With r2SCAN, we obtain for a tetragonal Zr3Si(110) slab (P42/n, No. 86) an Ead (intact H2, r2SCAN) of -0.40 eV. With r2SCAN, we obtain for Ag8Hg3Ge4MoO16 (C2) a shear elastic modulus of 13 GPa and a modulus of elasticity of 36 GPa.